Computed values

Crystal; Theory; Remark; Result
single Mo adatom on Co(0001) with 0.25 ML Ti substituted into the top layer; transition-state theory on r2SCAN+rVV10 with RPBE's prefactor; "not checked against measurements; the added element's arrangement is assumed"; "single-path hopping rate in the most favorable direction at 25 °C 0.0039 s⁻¹; single-path hopping rate in the most favorable direction at 100 °C 4.3 s⁻¹; single-path hopping rate in the most favorable direction at 250 °C 12000 s⁻¹; single-path hopping rate in the most favorable direction at 400 °C 1e+06 s⁻¹"
a single Ir adatom on one layer of pseudomorphic Ir on Cu(111); transition-state theory on RPBE; "not checked against measurements; the adatom is partly embedded, or the surface buckles under it; the added element's arrangement is assumed; the prefactor is assumed, and may be tenfold off"; "single-path hopping rate in the most favorable direction at 25 °C 2.5e+06 s⁻¹; single-path hopping rate in the most favorable direction at 100 °C 6.1e+07 s⁻¹; single-path hopping rate in the most favorable direction at 250 °C 2.5e+09 s⁻¹; single-path hopping rate in the most favorable direction at 400 °C 2.1e+10 s⁻¹"
single Ru adatom on W(110) with 0.25 ML Ir substituted into the top layer; transition-state theory on PBEsol with r2SCAN+rVV10's prefactor; "not checked against measurements; the added element's arrangement is assumed"; "single-path hopping rate in the most favorable direction at 25 °C 1.2e-05 s⁻¹; single-path hopping rate in the most favorable direction at 100 °C 0.033 s⁻¹; single-path hopping rate in the most favorable direction at 250 °C 290 s⁻¹; single-path hopping rate in the most favorable direction at 400 °C 44000 s⁻¹"
single Mo adatom on the Mo_0.75Pb_0.25 surface alloy on Mo(110) (alloyed in the top layer only); transition-state theory on RPBE with r2SCAN+rVV10's prefactor; "not checked against measurements; the adatom is metastable, as it's lower once it enters or rearranges the surface; the added element's arrangement is assumed"; "single-path hopping rate in the most favorable direction at 25 °C 1.2e-11 s⁻¹; single-path hopping rate in the most favorable direction at 100 °C 7e-07 s⁻¹; single-path hopping rate in the most favorable direction at 250 °C 0.18 s⁻¹; single-path hopping rate in the most favorable direction at 400 °C 190 s⁻¹"
single Ru adatom on the Ru_0.75Ti_0.25 surface alloy on Ru(0001) (alloyed in the top layer only); transition-state theory on r2SCAN+rVV10; "not checked against measurements; the added element's arrangement is assumed"; "single-path hopping rate in the most favorable direction at 25 °C 5.6 s⁻¹; single-path hopping rate in the most favorable direction at 100 °C 1300 s⁻¹; single-path hopping rate in the most favorable direction at 250 °C 690000 s⁻¹; single-path hopping rate in the most favorable direction at 400 °C 2.2e+07 s⁻¹"
a single Mo adatom on Ta(110) with In in a quarter of its top layer; transition-state theory on RPBE with r2SCAN+rVV10's prefactor; "not checked against measurements; the added element's arrangement is assumed"; "single-path hopping rate in the most favorable direction at 25 °C 2.1e-14 s⁻¹; single-path hopping rate in the most favorable direction at 100 °C 4.6e-09 s⁻¹; single-path hopping rate in the most favorable direction at 250 °C 0.0057 s⁻¹; single-path hopping rate in the most favorable direction at 400 °C 14 s⁻¹"
single Cu adatom on 1 ML pseudomorphic Cu/Ir(111); transition-state theory on PBEsol with r2SCAN+rVV10's prefactor; "not checked against measurements; the added element's arrangement is assumed; only a scale, as the barrier is under 3 kT"; "single-path hopping rate in the most favorable direction at 250 °C 2.1e+11 s⁻¹; single-path hopping rate in the most favorable direction at 400 °C 3.6e+11 s⁻¹"
H adatom on Pt(111); transition-state theory on r2SCAN+rVV10; "this method missed its lab check on barriers; the program warned about an electronic state; only a scale, as the barrier is under 3 kT"; "single-path hopping rate in the most favorable direction at 100 °C 7.3e+11 s⁻¹; single-path hopping rate in the most favorable direction at 250 °C 1.7e+12 s⁻¹; single-path hopping rate in the most favorable direction at 400 °C 2.7e+12 s⁻¹"
adsorbed Hf monomer on graphene; transition-state theory on r2SCAN+rVV10; "this method missed its lab check on barriers; assumes that the spin changes freely along the path; functionals disagree on its spin"; "single-path hopping rate in the most favorable direction at 25 °C 2.8e+06 s⁻¹; single-path hopping rate in the most favorable direction at 100 °C 5.4e+07 s⁻¹; single-path hopping rate in the most favorable direction at 250 °C 1.6e+09 s⁻¹; single-path hopping rate in the most favorable direction at 400 °C 1e+10 s⁻¹"